First-principles data

According to r2SCAN+rVV10, a top Cu atom (originally bonded to 3 Cl) carrying 2 CO on CuCl (110) (1.60 nm² surface cell) (remark: a state may be metastable; the whole slab distorted, so it may not be the real surface) has a Bader charge q of the copper atom of 0.71 e, a total ligand charge from Bader analysis of -0.22 e, an outward atomic displacement of Cu of 1.26 Å, a minimum Cu-surface bond length of 2.24 Å and a residual coordination number of the Cu atom to the surface of 1. According to r2SCAN+rVV10, a top Cu atom (originally bonded to 3 O) carrying 2 Cl (the surface has 2 H on its O atoms) on clean CuO(111) (1.39 nm² surface cell) (remark: a state may be metastable; r2SCAN+rVV10 distorts this crystal's cell) has a Bader charge q of the copper atom of 1.09 e, a total ligand charge from Bader analysis of -1.17 e, an outward atomic displacement of Cu of 0.26 Å, a minimum Cu-surface bond length of 1.93 Å and a residual coordination number of the Cu atom to the surface of 3. At the r2SCAN+rVV10 level, a top Cu atom (originally bonded to 4 Cl) carrying 2 CH3COO (the surface has 2 Cl fewer) on CuCl2 (001) (1.67 nm² surface cell) (remark: a lower magnetic state may exist) shows a Bader charge q of the copper atom of 1.11 e, a total ligand charge from Bader analysis of -1.19 e, an outward atomic displacement of Cu of 0.31 Å, a minimum Cu-surface bond length of 2.26 Å and a residual coordination number of the Cu atom to the surface of 3.